SiS2 in P4_2/nmc, in the GeS2 lattice by B3LYP → calculated band gap 2.96 eV
PbSi3C2Ge2 in P3m1 by GFN1-xTB (tight binding) → volume 17.0 Å³/atom
CuCaAlAs2 in Pmmm by DFT (PBE) → density of states within about 0.2 eV of the Fermi level 0.356 states/eV per atom
CuGeAs in F-43m by DFT (r2SCAN) → calculated band gap 0.00 eV
Y2PF3 in Cmmm, P = 4 GPa by DFT (r2SCAN) (remark: without LO-TO splitting) → highest zone-center phonon frequency 562 cm-1
HfSnS4 in P-3m1 by rev-vdW-DF2 → bulk modulus 40 GPa
SnGe3Si8 in P3m1, -2.4% biaxial strain parallel to (0001) by DFT (PBEsol) → lattice constant a 3.836 Å, lattice constant c 19.74 Å, density 3.706 g/cm³, mean distance to the nearest neighbour 2.366 Å, shortest distance from Si to its first shell of neighbours 2.341 Å, longest distance from Si to its first shell of neighbours 2.580 Å
Ba3GeSe4 in P4/mmm by PET-OMAD-S (machine-learned potential) → formation energy -1.47 eV/atom
CsRbHfI6 in F-43m by DFT (PBE) → volume 47.0 Å³/atom
Li2Be2GeS in P4mm by SevenNet-0 (machine-learned potential) → formation energy -0.44 eV/atom
WSTe in P-6m2, +3.6% uniaxial strain along [11-20], other dimensions held by optB88-vdW (remark: doubtful: it includes the strain energy of another functional's geometry) → energy relative to the unstrained cell -12.23 meV/atom
Au3In in Pm-3m by DFT (PBEsol) → density 16.34 g/cm³, mean distance to the nearest neighbour 2.938 Å, lattice constant a 4.155 Å, mean distance from the Au site to its 12 nearest neighbours 2.938 Å
Si4CSn3 in Pm, P = 1 GPa by DFT (r2SCAN) → longest distance from Si to its first shell of neighbours 2.585 Å, change in volume -1.202 %
GeSc4Te7 in P-3m1 by DFT (PBEsol) → mean electron effective mass 0.58 m_e
ordered Ga0.5Al0.5P in P3m1, [0001] axis strained by +3%, remaining dimensions unchanged by DFT (LDA) → energy relative to the unstrained cell 9.935 meV/atom, uniaxial stress, positive in tension 5.327 GPa
CuGaSSe in Aem2 by PBE+D3(BJ) → density of states within about 0.4 eV of the Fermi level 0.070 states/eV per atom
Y6ScGaN8 in C2/m by DFT (r2SCAN) (remark: doubtful: it includes the strain energy of another functional's geometry) → formation energy -1.73 eV/atom
ordered Sn0.5Ge0.5S in R-3m by DFT (r2SCAN) → calculated band gap 0.00 eV
Cu3Ni5 in I4/mmm by DFT (LDA) (remark: doubtful: it includes the strain energy of another functional's geometry) → formation energy 0.09 eV/atom
VTi3Si8 in Amm2, in the HfTi3Si8 lattice by DFT (PBEsol) → calculated band gap 0.00 eV
LaScSi2O7 in C2 by PET-MAD-S 1.6 (machine-learned potential) → volume 12.7 Å³/atom
Bi2Te3, 2D slab by DFT (PBE) (remark: without LO-TO splitting) → highest zone-center phonon frequency 142 cm-1
Sc2YAlO6 in P-6m2 by mBJ (remark: doubtful) → hole mass (harmonic mean over directions) 3.506 m_e
ordered Mg0.4Zn0.6S0.8Se0.2 in R3m, +3% strain applied along the [11-20] axis by PET-OMat-S (machine-learned potential) → energy relative to the unstrained cell 4.028 meV/atom, uniaxial stress, positive in tension 1.919 GPa